{"compound": "InCu7O4", "space_group": "C2/m", "system": "-2% biaxial strain in the (001) plane", "method": "MACE-MPA-0 (machine-learned potential)", "volume [Å³/atom]": 14.3}
{"compound": "TiNbSi4", "space_group": "F222", "method": "PET-MAD-S 1.6 (machine-learned potential)", "volume [Å³/atom]": 14.2}